DFT results

[r2SCAN] a-In–Ga–Zn–O with cation ratio In:Ga:Zn = 1:4:1, O atom (bonded to 3 Ga and 1 Zn at 1.88 to 2.11 Å), quenched structure 1, no defects (remark: such values missed their lab check; a learned potential made the glass): C_Q (e²qQ/h) of ¹⁷O = -1.92 MHz, asymmetry η_Q of the quadrupole coupling tensor = 0.83
[r²SCAN with semicore states] Ga₂O₃ in the amorphous state, O atom (bonded to 3 Ga at 1.83 to 2.07 Å), quenched structure 1, no defects (remark: such values missed their lab check; a learned potential made the glass): C_Q (e²qQ/h) of ¹⁷O = 6.84 MHz
[HSE06 on r²SCAN geometries] amorphous In-Zn oxide (In:Zn = 1:1), O atom (bonded to 3 In and 1 Zn; 2.78 Å from the defect) at an O vacancy (charge 0; the missing O was bonded to 4 In; nearest metals In at 1.9 Å, In at 2.1 Å, In at 2.2 Å, In at 2.4 Å and Zn at 3.5 Å) (remark: such values missed their lab check; a learned potential made the glass; it may ionize in a larger cell): C_Q (e²qQ/h) of ¹⁷O = 2.46 MHz
[LAK on r²SCAN geometries] a-In–Ga–Zn–O with cation ratio In:Ga:Zn = 1:1:2, O atom (bonded to 2 In and 2 Zn; to 1 In and 2 Zn without the defect; 3.56 Å from the defect) at an O vacancy holding one H (charge -1; as H on metal; the missing O was bonded to 1 In, 1 Ga and 2 Zn; nearest metals Zn at 2.0 Å, Ga at 2.0 Å, In at 2.1 Å, Zn at 2.3 Å and Zn at 3.4 Å) (remark: such values missed their lab check; a learned potential made the glass; it may ionize in a larger cell; metals trap two of the electrons, and in HSE06 such forms are almost never as stable as charge +1): C_Q (e²qQ/h) of ¹⁷O = 2.02 MHz
[LAK on r²SCAN geometries] amorphous Ga-Zn oxide (Ga:Zn = 1:1), O atom (bonded to 2 Ga and 1 Zn at 1.82 to 2.00 Å), defect-free, quenched sample 2 (remark: such values missed their lab check; a learned potential made the glass): C_Q (e²qQ/h) of ¹⁷O = 4.42 MHz
[HSE06 on r²SCAN geometries] InGaZnO₄ in the amorphous state, O atom (bonded to 3 In and 1 Zn at 1.94 to 2.34 Å), quenched structure 7, no defects (remark: such values missed their lab check; a learned potential made the glass; the sign means little, as η is near 1): C_Q (e²qQ/h) of ¹⁷O = -2.63 MHz
[HSE06 on r²SCAN geometries] amorphous In-Ga-Zn oxide (In:Ga:Zn = 3:1:1), O atom (bonded to 2 In, 1 Ga and 1 Zn; 2.64 Å from the defect) at an O vacancy holding one H (charge +1; as H on metal; the missing O was bonded to 3 In and 1 Ga; nearest metals Ga at 1.7 Å, In at 2.3 Å, In at 2.6 Å, In at 2.7 Å and In at 3.3 Å) (remark: such values missed their lab check; a learned potential made the glass; the sign means little, as η is near 1): C_Q (e²qQ/h) of ¹⁷O = 1.40 MHz
[LAK on r²SCAN geometries] amorphous oxide of In and Zn in the atomic ratio 1:5, O atom (bonded to 2 In and 2 Zn; 3.27 Å from the defect) at an O vacancy holding one H (charge +1; as H on metal; the missing O was bonded to 3 In; nearest metals In at 2.1 Å, In at 2.2 Å, In at 2.9 Å, In at 3.5 Å and Zn at 3.6 Å) (remark: such values missed their lab check; a learned potential made the glass): C_Q (e²qQ/h) of ¹⁷O = 1.91 MHz
[LAK on r²SCAN geometries] amorphous In-Ga-Zn oxide (In:Ga:Zn = 3:1:2), O atom (bonded to 3 In and 1 Zn; 3.53 Å from the defect) at interstitial H (charge -1; as a hydroxyl; nearest metals In at 2.6 Å, In at 2.6 Å, Ga at 2.7 Å, Zn at 2.8 Å and In at 3.1 Å) (remark: such values missed their lab check; a learned potential made the glass; it may ionize in a larger cell; metals trap two of the electrons, and in HSE06 such forms are almost never as stable as charge +1): C_Q (e²qQ/h) of ¹⁷O = 2.96 MHz
[HSE06 on r²SCAN geometries] amorphous oxide of Ga and Zn in the atomic ratio 2:1, O atom (bonded to 2 Ga and 1 Zn; 2.70 Å from the defect) at an O vacancy holding two H (charge +2; as one H on metal and a hydroxyl; the missing O was bonded to 3 Ga; nearest metals Ga at 1.6 Å, Ga at 2.0 Å, Ga at 2.7 Å, Ga at 3.4 Å and Ga at 3.4 Å) (remark: such values missed their lab check; a learned potential made the glass; includes a lasting rearrangement of the glass): C_Q (e²qQ/h) of ¹⁷O = 5.44 MHz
[LAK on r²SCAN geometries] a-In–Ga–Zn–O with cation ratio In:Ga:Zn = 4:1:1, O atom (bonded to 3 In at 2.08 to 2.17 Å), quenched structure 2, no defects (remark: such values missed their lab check; a learned potential made the glass): C_Q (e²qQ/h) of ¹⁷O = 3.06 MHz
[LAK on r²SCAN geometries] a-In–Ga–Zn–O with cation ratio In:Ga:Zn = 1:3:6, O atom (bonded to 1 Ga and 3 Zn at 1.92 to 2.04 Å), quenched structure 1, no defects (remark: such values missed their lab check; a learned potential made the glass): C_Q (e²qQ/h) of ¹⁷O = -2.54 MHz
[r2SCAN] In₂O₃ in the amorphous state, O atom (bonded to 4 In; 3.26 Å from the defect) at an O vacancy holding two H (charge +2; as one H on metal and a hydroxyl; the missing O was bonded to 4 In; nearest metals In at 1.9 Å, In at 2.2 Å, In at 2.3 Å, In at 2.5 Å and In at 3.7 Å) (remark: such values missed their lab check; a learned potential made the glass): C_Q (e²qQ/h) of ¹⁷O = -2.79 MHz, asymmetry η_Q of the quadrupole coupling tensor = 0.83
[LAK on r²SCAN geometries] a-In–Ga–Zn–O with cation ratio In:Ga:Zn = 1:1:4, O atom (of a hydroxyl; neighbours Zn at 1.98 Å (which has 5 O), Zn at 1.99 Å (4 O); H at 0.973 Å; 0.97 Å from the defect) at interstitial H (charge -1; as a hydroxyl; nearest metals Zn at 2.2 Å, Zn at 2.4 Å, Zn at 2.4 Å, Ga at 2.6 Å and In at 2.9 Å) (remark: such values missed their lab check; a learned potential made the glass; it may ionize in a larger cell; metals trap two of the electrons, and in HSE06 such forms are almost never as stable as charge +1): C_Q (e²qQ/h) of ¹⁷O = -5.89 MHz, asymmetry η_Q of the quadrupole coupling tensor = 0.69
[LAK on r²SCAN geometries] a-In–Ga–Zn–O with cation ratio In:Ga:Zn = 4:2:3, O atom (bonded to 3 In; 2.68 Å from the defect) at interstitial H (charge -1; as H on metal; nearest metals Zn at 1.6 Å, Zn at 2.0 Å, Ga at 2.5 Å, In at 3.2 Å and In at 3.2 Å) (remark: such values missed their lab check; a learned potential made the glass; usually not the lowest form at this charge): C_Q (e²qQ/h) of ¹⁷O = 6.29 MHz
[LAK on r²SCAN geometries] amorphous oxide of Ga and Zn in the atomic ratio 1:2, O atom (bonded to 1 Ga and 3 Zn; 2.95 Å from the defect) at interstitial H (charge -1; as H on metal; nearest metals Zn at 1.6 Å, Zn at 1.7 Å, Zn at 2.9 Å, Ga at 3.0 Å and Zn at 3.2 Å) (remark: such values missed their lab check; a learned potential made the glass; usually not the lowest form at this charge): C_Q (e²qQ/h) of ¹⁷O = -1.64 MHz
[r2SCAN] a-In–Ga–Zn–O with cation ratio In:Ga:Zn = 1:3:2, O atom (bonded to 3 In and 1 Zn; 3.88 Å from the defect) at an O vacancy holding one H (charge -1; as H on metal; the missing O was bonded to 1 In, 1 Ga and 2 Zn; nearest metals Zn at 1.4 Å, Ga at 1.6 Å, Zn at 2.3 Å, In at 2.4 Å and Ga at 3.4 Å) (remark: such values missed their lab check; a learned potential made the glass; it may ionize in a larger cell; metals trap two of the electrons, and in HSE06 such forms are almost never as stable as charge +1): C_Q (e²qQ/h) of ¹⁷O = 1.64 MHz, asymmetry η_Q of the quadrupole coupling tensor = 0.43
[r2SCAN] a-In–Ga–Zn–O with cation ratio In:Ga:Zn = 1:2:1, O atom (bonded to 2 In, 1 Ga and 1 Zn; 3.05 Å from the defect) at interstitial H (charge +1; as a hydroxyl; nearest metals Ga at 2.4 Å, Zn at 2.7 Å, In at 2.7 Å, Ga at 2.8 Å and In at 3.0 Å) (remark: such values missed their lab check; a learned potential made the glass): C_Q (e²qQ/h) of ¹⁷O = 2.42 MHz, asymmetry η_Q of the quadrupole coupling tensor = 0.30
[HSE06 on r²SCAN geometries] amorphous oxide of In and Ga in the atomic ratio 1:5, O atom (bonded to 1 In and 2 Ga; 3.08 Å from the defect) at an O vacancy (charge 0; the missing O was bonded to 4 Ga; nearest metals Ga at 1.3 Å, Ga at 1.6 Å, Ga at 2.3 Å, Ga at 2.3 Å and Ga at 3.4 Å) (remark: such values missed their lab check; a learned potential made the glass): C_Q (e²qQ/h) of ¹⁷O = 2.78 MHz
[r2SCAN] a-In–Ga–Zn–O with cation ratio In:Ga:Zn = 2:2:1, O atom (bonded to 2 In, 1 Ga and 1 Zn at 1.85 to 2.28 Å), quenched structure 3, no defects (remark: such values missed their lab check; a learned potential made the glass): C_Q (e²qQ/h) of ¹⁷O = 2.85 MHz, asymmetry η_Q of the quadrupole coupling tensor = 0.82
[LAK on r²SCAN geometries] a-In–Ga–Zn–O with cation ratio In:Ga:Zn = 10:1:1, O atom (neighbours Zn at 1.94 Å (which has 4 O), In at 2.05 Å (5 O), In at 2.12 Å (6 O); 3.88 Å from the defect) at an O vacancy holding one H (charge -1; as H on metal; the missing O was bonded to 4 In; nearest metals In at 2.2 Å, In at 2.2 Å, In at 2.2 Å, In at 2.3 Å and In at 3.6 Å) (remark: such values missed their lab check; a learned potential made the glass; it may ionize in a larger cell; metals trap two of the electrons, and in HSE06 such forms are almost never as stable as charge +1; the sign means little, as η is near 1): C_Q (e²qQ/h) of ¹⁷O = -2.16 MHz, asymmetry η_Q of the quadrupole coupling tensor = 0.82
[r2SCAN] amorphous oxide of In and Zn in the atomic ratio 2:1, O atom (bonded to 2 In and 2 Zn; 2.51 Å from the defect) at an O vacancy holding one H (charge +1; as H on metal; the missing O was bonded to 3 In and 1 Zn; nearest metals Zn at 1.8 Å, In at 2.1 Å, In at 2.3 Å, In at 2.6 Å and In at 3.4 Å) (remark: such values missed their lab check; a learned potential made the glass): C_Q (e²qQ/h) of ¹⁷O = 3.32 MHz, asymmetry η_Q of the quadrupole coupling tensor = 0.58
[HSE06 on r²SCAN geometries] amorphous In-Ga-Zn oxide (In:Ga:Zn = 2:1:1), O atom (bonded to 2 In and 1 Ga; to 2 In and 1 Zn without the defect; 2.33 Å from the defect) at an O vacancy (charge +2; the missing O was bonded to 1 In and 2 Ga; nearest metals In at 2.1 Å, Ga at 2.6 Å, Ga at 2.7 Å, Zn at 3.2 Å and In at 3.3 Å) (remark: such values missed their lab check; a learned potential made the glass): C_Q (e²qQ/h) of ¹⁷O = 6.77 MHz
[HSE06 on r²SCAN geometries] amorphous In-Ga-Zn oxide (In:Ga:Zn = 5:1:3), O atom (bonded to 1 Ga and 2 Zn; 3.51 Å from the defect) at interstitial H (charge +1; as a hydroxyl; nearest metals Ga at 2.4 Å, Zn at 2.5 Å, Zn at 2.6 Å, Zn at 3.1 Å and Ga at 3.2 Å) (remark: such values missed their lab check; a learned potential made the glass; includes a lasting rearrangement of the glass): C_Q (e²qQ/h) of ¹⁷O = 3.47 MHz
[LAK on r²SCAN geometries] amorphous In-Zn oxide (In:Zn = 1:3), O atom (bonded to 4 Zn; 2.93 Å from the defect) at interstitial H (charge -1; as H on metal; nearest metals Zn at 1.7 Å, Zn at 1.7 Å, Zn at 2.5 Å, Zn at 2.7 Å and Zn at 2.8 Å) (remark: such values missed their lab check; a learned potential made the glass; usually not the lowest form at this charge): C_Q (e²qQ/h) of ¹⁷O = -2.44 MHz